| formula | symmetry | case | experimental value | method | calculated smallest valence-to-conduction band gap at the same k-point [eV] |
|---|---|---|---|---|---|
| ZrO2 | P42/nmc | -2.4% biaxial strain in the (001) plane | ZrO2 (tetragonal, P42/nmc): smallest direct gap = 5.87 eV (film, nanostructure, 5 nm layers in Al2O3 nanolaminate, Al2O3 absorption subtracted, optical transmission and reflection) | PBEsol | 4.273 |
| trigonal Cd$_{6}$S$_{5}$Se | P3m1 | - | - | r²SCAN | 1.150 |
| B20 osmium monosilicide | - | +2% equibiaxial strain in (111) | unstrained OsSi (cubic, P213): band gap = 0.34 eV | GW (G₀W₀@PBE) | 0.867 |
| YZnGaO4 | R3m | +0.8% biaxial strain in the (10-10) plane | - | PBE | 2.266 |
| tetragonal MgSnO$_{2}$ | P4mm | - | - | PBEsol+D3 | 1.801 |
| tetragonal yttrium orthoniobate (YNbO$_{4}$) | P-4m2 | - | YNbO4 (C2/c): optical gap = 4.3 eV (luminescence excitation spectrum) | HSE06@PBE | 4.130 |
| ordered Sn$_{0.5}$Ge$_{0.5}$O$_{2}$ | - | free-standing 2D crystal, uniaxial Δa/a$_{0}$ = -1.6%, with a the shortest lattice vector | - | rSCAN | 3.842 |
| triclinic BiLi$_{2}$AsF$_{12}$ | P-1 | - | - | PBE | 2.835 |